DFT results

Task: estimate the PBEsol ΔSCF on r²SCAN+rVV10 geometries result for a surface Ti atom (bonded to 5 O, and to O of the adsorbate; 1.5 Å below the adsorbate-free surface's top heavy atom) beside intact adsorbed BuPO3H2 on hydroxylated anatase TiO2(001), with 4.7 terminal OH per nm² (coverage 0.78 per nm²) (remark: its lab check passed, but had no case like this; the real surface's full reconstruction is left out; less sure for a transition metal in a compound).
Answer: core-level Ti 2p3/2 binding-energy shift (relative to the substrate's own line) 0.14 eV